{"formula": "wurtzite GaN", "sg": "P63mc", "case": "Al on Ga's site next to Ge on Ga's site, charge +1, atom: N with 1 Ge at 1.89 Å, 1 Al at 1.94 Å and 2 Ga at 2.00 Å, 1.9 Å from the defect", "xc": "r2SCAN ΔSCF", "remark": "such values missed their lab check", "core-level N 1s binding-energy shift (relative to the perfect crystal) [eV]": 0.89, "initial-state part of the N 1s shift (relative to the perfect crystal) [eV]": 0.81, "final-state (screening) part of the N 1s shift (relative to the perfect crystal) [eV]": 0.08}
{"formula": "amorphous 1:3:2 indium-gallium-zinc oxide", "case": "O atom (bonded to 1 In, 1 Ga and 2 Zn; 3.38 Å from the defect) at an O vacancy holding one H (charge +1; as H on metal; the missing O was bonded to 2 In, 1 Ga and 1 Zn; nearest metals In at 2.0 Å, Zn at 2.1 Å, In at 2.4 Å, Ga at 3.0 Å and Ga at 3.3 Å)", "xc": "HSE06 on r2SCAN geometries", "remark": "such values missed their lab check; a learned potential made the glass", "quadrupole coupling C_Q of ¹⁷O [MHz]": 3.50}
{"formula": "amorphous In-Ga-O with In:Ga = 1:5", "case": "Ga atom (neighbours O at 1.90, 1.93, 1.94 and 1.99 Å; H at 1.67 Å; nearest metal Ga at 2.94 Å; 1.67 Å from the defect) at an O vacancy holding two H (charge 0; as two H on metals; the missing O was bonded to 3 Ga; nearest metals Ga at 2.0 Å, Ga at 2.1 Å, Ga at 2.5 Å, Ga at 3.4 Å and In at 3.5 Å)", "xc": "HSE06 on r2SCAN geometries", "remark": "such values missed their lab check; a learned potential made the glass", "quadrupole coupling C_Q of ⁷¹Ga [MHz]": 15.4, "field-gradient asymmetry η": 0.30}
{"formula": "the reaction CO* → C* + O* on Hf/N-terminated HfN(100)", "xc": "RPBE//rev-vdW-DF2", "remark": "the barrier may be too low, as DFT didn't follow the whole path", "activation barrier from the adsorbed reactant [eV]": 1.23, "energy of the transition state relative to the gas-phase reactant [eV]": 0.40}
{"formula": "interstitial O near the interface of Al2O3 on cation-terminated In0.5Ga0.5As(001)", "case": "0.7 Å into the In0.5Ga0.5As from interface 2, the lower cation-terminated (001) face of In0.5Ga0.5As against Al2O3, bonded to 1 As + 1 In at charge +2, bonded to 1 Al + 1 Ga + 1 In at charge -2", "xc": "TASK", "remark": "one site in one model; includes a wider rearrangement of the stack; the defect moves or rebonds away from this site; not converged with the cell's size; its depth differs with its charge; the same calculation in HSE06 missed its lab check", "effective correlation energy U (charge 0) [eV]": 1.16}
{"formula": "HCOOH* → COOH* + H* on Rh(211) precovered with 1.7 hfac nm⁻²", "case": "1.78 nm² cell, hfac: hexafluoroacetylacetonate", "xc": "r2SCAN+rVV10//rev-vdW-DF2", "remark": "the same calculation in rev-vdW-DF2 missed its lab check on clean surfaces' barriers; the layer has a lower arrangement that the search missed; the search may have missed a lower arrangement of the layer; the saddle is mainly another motion than the bond's breaking; the slab's lower magnetic state isn't used", "activation barrier from the adsorbed reactant [eV]": 0.50, "reverse activation barrier from the separately adsorbed products [eV]": 1.23}
{"formula": "reaction Ti(CH3)Cl3* → TiCl3* + CH3* on Al-terminated γ-TiAl(110) precovered with 3.7 CH3CH(CH2)CH3 per nm²", "case": "periodic surface cell of 1.37 square nanometres", "xc": "optB88-vdW//rev-vdW-DF2", "remark": "the same calculation in rev-vdW-DF2 missed its lab check on clean surfaces' barriers; the layer rearranges into a higher form than its reference, and a lower one may exist; the saddle has no imaginary mode on a rigid slab; may include a further rebuilding of the surface", "activation barrier from the adsorbed reactant [eV]": 0.64}
{"formula": "loss of one H atom from adsorbed HCOOH to the Ru(0001) surface, leaving HCOO* and H*, at a CO precoverage of 5.9 per nm²", "case": "periodic surface cell of 1.02 square nanometres", "xc": "optB88-vdW//rev-vdW-DF2", "remark": "not checked against measurements", "reaction energy (each species adsorbed separately) [eV]": -0.93}
{"formula": "zinc-blende AlP", "case": "Rh-for-Al substitution", "xc": "HSE06", "remark": "a charge may not be stable", "highest stable charge [e]": 2}
{"formula": "β-Si3N4", "sg": "P63/m", "case": "Hf on Si's site next to a vacancy of N, on the N site with 3 Si neighbours at a mean 1.73 Å, net spin 1 μB at charge 0 and 0 μB at charge -1", "xc": "DD-r2SCAN", "remark": "such values missed their lab check", "vertical emission energy if radiative (electron capture at charge 0) [eV]": 2.62, "vertical photoionization energy (electron release from charge -1) [eV]": 4.21, "vertical emission energy if radiative (hole capture at charge -1) [eV]": 2.74, "vertical photoionization energy (hole release from charge 0) [eV]": 4.33}
{"formula": "Co/Si-terminated CoSi₂(110) with adsorbed SiH₃SiHSiH₂", "xc": "rev-vdW-DF2", "remark": "this method missed its lab check; some starts fell apart, so it may be short-lived", "formation energy (against SiH4(g) and H2(g)) [eV]": -1.72}
{"formula": "gaseous TeMe(OSiMe3)", "case": "name: methyl(trimethylsiloxo)tellurium", "xc": "binary-encounter-Bethe (BEB) theory on G0W0 levels//ωB97X-D3(BJ)", "remark": "this method missed its lab check", "peak total electron-impact ionization cross section [Å²]": 23.4}